DFT results

crystal, space group, functional, result
monoclinic Al4P6S18, C2, r²SCAN+rVV10, "Al rms displacement from equilibrium along a, ⟨u_a²⟩^(1/2), at 298 K 0.092 Å; Al rms displacement from equilibrium along b, ⟨u_b²⟩^(1/2), at 298 K 0.094 Å; root-mean-square displacement of aluminum along the c axis at 298 K 0.119 Å; P rms displacement from equilibrium along a, ⟨u_a²⟩^(1/2), at 298 K 0.082 Å; P rms displacement from equilibrium along b, ⟨u_b²⟩^(1/2), at 298 K 0.084 Å; root-mean-square displacement of phosphorus along the c axis at 298 K 0.105 Å"
monoclinic Gd4B4O11F2, C2/c, r2SCAN, "Gd rms displacement from equilibrium along a, ⟨u_a²⟩^(1/2), at 298 K 0.069 Å; Gd rms displacement from equilibrium along b, ⟨u_b²⟩^(1/2), at 298 K 0.069 Å; root-mean-square displacement of gadolinium along the c axis at 298 K 0.067 Å; B rms displacement from equilibrium along a, ⟨u_a²⟩^(1/2), at 298 K 0.072 Å; B rms displacement from equilibrium along b, ⟨u_b²⟩^(1/2), at 298 K 0.065 Å; root-mean-square displacement of boron along the c axis at 298 K 0.067 Å"
monoclinic Sr2Mg2Sb3 (strontium magnesium antimonide), C2/m, r²SCAN+rVV10, "Sr rms displacement from equilibrium along a, ⟨u_a²⟩^(1/2), at 298 K 0.112 Å; Sr rms displacement from equilibrium along b, ⟨u_b²⟩^(1/2), at 298 K 0.111 Å; root-mean-square displacement of strontium along the c axis at 298 K 0.102 Å; Mg rms displacement from equilibrium along a, ⟨u_a²⟩^(1/2), at 298 K 0.113 Å; Mg rms displacement from equilibrium along b, ⟨u_b²⟩^(1/2), at 298 K 0.109 Å; root-mean-square displacement of magnesium along the c axis at 298 K 0.110 Å"
monoclinic Ba2GeTe2Se2, P2_1/m, r²SCAN+rVV10, "Te rms displacement from equilibrium along a, ⟨u_a²⟩^(1/2), at 298 K 0.135 Å; Te rms displacement from equilibrium along b, ⟨u_b²⟩^(1/2), at 298 K 0.161 Å; root-mean-square displacement of tellurium along the c axis at 298 K 0.116 Å; Se rms displacement from equilibrium along a, ⟨u_a²⟩^(1/2), at 298 K 0.127 Å; Se rms displacement from equilibrium along b, ⟨u_b²⟩^(1/2), at 298 K 0.105 Å; root-mean-square displacement of selenium along the c axis at 298 K 0.128 Å"
monoclinic InTeO3Cl, P2_1/c, r²SCAN+rVV10, "In rms displacement from equilibrium along a, ⟨u_a²⟩^(1/2), at 298 K 0.109 Å; In rms displacement from equilibrium along b, ⟨u_b²⟩^(1/2), at 298 K 0.078 Å; root-mean-square displacement of indium along the c axis at 298 K 0.073 Å; Te rms displacement from equilibrium along a, ⟨u_a²⟩^(1/2), at 298 K 0.088 Å; Te rms displacement from equilibrium along b, ⟨u_b²⟩^(1/2), at 298 K 0.081 Å; root-mean-square displacement of tellurium along the c axis at 298 K 0.074 Å"
monoclinic Ba2AuN2 (barium gold nitride), C2/c, r2SCAN, "Ba rms displacement from equilibrium along a, ⟨u_a²⟩^(1/2), at 298 K 0.118 Å; Ba rms displacement from equilibrium along b, ⟨u_b²⟩^(1/2), at 298 K 0.120 Å; root-mean-square displacement of barium along the c axis at 298 K 0.125 Å; Au rms displacement from equilibrium along a, ⟨u_a²⟩^(1/2), at 298 K 0.131 Å; Au rms displacement from equilibrium along b, ⟨u_b²⟩^(1/2), at 298 K 0.168 Å; root-mean-square displacement of gold along the c axis at 298 K 0.208 Å"
monoclinic Sr3Pt2O6 (strontium platinum oxide), C2/c, r2SCAN, "Sr rms displacement from equilibrium along a, ⟨u_a²⟩^(1/2), at 298 K 0.081 Å; Sr rms displacement from equilibrium along b, ⟨u_b²⟩^(1/2), at 298 K 0.084 Å; root-mean-square displacement of strontium along the c axis at 298 K 0.079 Å; Pt rms displacement from equilibrium along a, ⟨u_a²⟩^(1/2), at 298 K 0.062 Å; Pt rms displacement from equilibrium along b, ⟨u_b²⟩^(1/2), at 298 K 0.066 Å; root-mean-square displacement of platinum along the c axis at 298 K 0.060 Å"
Ca3(BH4)3(BO3), Cmc21, r2SCAN, "B rms displacement from equilibrium along a, ⟨u_a²⟩^(1/2), at 298 K 0.115 Å; B rms displacement from equilibrium along b, ⟨u_b²⟩^(1/2), at 298 K 0.115 Å; root-mean-square displacement of boron along the c axis at 298 K 0.116 Å; O rms displacement from equilibrium along a, ⟨u_a²⟩^(1/2), at 298 K 0.097 Å; O rms displacement from equilibrium along b, ⟨u_b²⟩^(1/2), at 298 K 0.103 Å; root-mean-square displacement of oxygen along the c axis at 298 K 0.102 Å"